Calculations on Hf2GeSiO8 (space group Cmm2) (strained +1.8% in shear between [001] and [100]) with r²SCAN yield a direction-averaged hole mass m_h (harmonic mean) of 2.028 m0, an E(ε) − E(0) of 1.359 meV/atom and a τ_shear of 2.312 GPa.
Calculations on Sn3PtS8 (space group R-3m) with PET-MAD-S 1.6 (machine-learned potential) (remark: without LO-TO splitting) yield a top zone-centre optical mode of 329 cm^-1.
Calculations on ordered Sc0.5In0.5N (space group P4/mmm) (uniaxial strain ∥ [110]: -3%, transverse dimensions constant) with SevenNet-l3i5+D3(BJ) (machine-learned potential) yield a lowest Γ-point phonon frequency excluding acoustic modes (imaginary reported as negative) of 147.0 cm^-1.
Calculations on a two-dimensional structure of GeSb2S4 with HSE06 (remark: doubtful: the step to a band edge, which was taken from another method's bands, may not hold here) yield an ionization potential (IP) of 6.1 eV.
Calculations on TiMo2TaS8 (space group Pmm2) with r2SCAN+rVV10 yield a unit cell dimension a of 3.243 Å, a lattice parameter b of 12.24 Å, a lattice constant c of 5.666 Å, a ρ of 5.001 g/cm^3 and a nearest-neighbor distance averaged over all atoms of 2.415 Å.
Calculations on InGaAlP3 (space group P3m1) with r²SCAN yield a Debye temperature Θ_D from the average sound velocity of 406.6 K.
With PBEsol, we obtain for Cd3SeTe2 (space group I4/mmm) a ρ of 7.245 g/cm^3, a nearest-neighbor distance averaged over all atoms of 2.869 Å, a unit cell dimension a of 4.166 Å, a lattice constant c of 17.74 Å and a mean bond length between the Cd site and its 6 nearest neighbours of 2.951 Å.
With PBE, we obtain for La4Bi2O3 (space group P-6m2) a ρ of 7.250 g/cm^3, a nearest-neighbor distance averaged over all atoms of 2.625 Å, a unit cell dimension a of 7.601 Å, a lattice constant c of 4.676 Å and a mean bond length between the Bi site and its 6 nearest neighbours of 3.207 Å.